Computed values

compound & space group & system & functional & remark & result \\
\hline
TiSi4C5 & I-4 & +3.6% biaxial strain in the (001) plane & DFT-r2SCAN & - & calculated electronic band gap 2.2 eV \\
cubic CeAu2Mg & Fm-3m & - & DFT (LDA) & doubtful: it includes the strain energy of another functional's geometry & ΔE$_f$ -0.6 eV atom⁻¹ \\
Ca2La4Sn2ON & I4/mmm & - & MS0 & - & atomic volume 25 Å³/atom \\
MgZn3S2Te2 & C2 & +1.6% uniaxial strain along [100] & DFT-HSE06 & - & atomic volume 25 Å³/atom \\